We ran PW91 on AlGeY (space group Cmcm, #63) and found that its density of states within about 0.4 eV of the Fermi level is 0.303 states/eV per atom.
We ran DFT-LDA on a sheet of NbSeTe (two layers, parallel, Se over Te) (remark: doubtful) and found that its work function is 5.31 eV.
When Mo4Nb2NiW (space group P4/mmm, #123) (1 + 1 superlattice) is calculated with GGA-PBE, the density of states within about 0.4 eV of the Fermi level is 0.998 states/eV per atom, the shear modulus (Hill average) is 85.06 GPa and the Young's modulus (Hill average) is 226.7 GPa.
We ran MACE-MPA-0 (machine-learned potential) on LiSbSe2 (space group Pmmn, #59) and found that its volume is 23.8 Å³/atom.
When a nanosheet of GeSb2Se4 (two layers, turned 180°, Se over Ge) is calculated with rSCAN, the calculated band gap is 0.00 eV.
We ran LDA+SOC on a nanosheet of SSeW (two layers, turned 180°, Se over S) (remark: doubtful) and found that its ionization potential is 5.79 eV.
We ran Stillinger-Weber (force field) on Cd2ZnSeSTe (space group Pmm2) (1 + 1 superlattice) and found that its shear modulus (Hill average) is 29.89 GPa, its Young's modulus (Hill average) is 76.71 GPa, its Poisson's ratio (Hill average) is 0.283, its longitudinal speed of sound in a polycrystal is 4.259 km/s, its transverse speed of sound in a polycrystal is 2.343 km/s and its elastic Debye temperature is 259.6 K.
When CuPt-ordered Ga2PAs (space group R3m) is calculated with GFN1-xTB (tight binding), the volume is 23.2 Å³/atom.